DFT results

Task: estimate the r²SCAN result for one additional N atom incorporated in an amorphous Mo₂C matrix (in one cell, at the highest saddle of the easiest endless path, with nearby atoms Mo 1.87, Mo 1.98, Mo 2.05 Å away) (remark: a learned potential made the glass).
Answer: imaginary vibrational wavenumber of the nitrogen atom in a frozen host matrix, lowest of three modes 84 cm-1, N vibrational frequency (host atoms fixed, middle of three modes) 549 cm-1 and highest of the three N vibrational frequencies with host atoms fixed 760 cm-1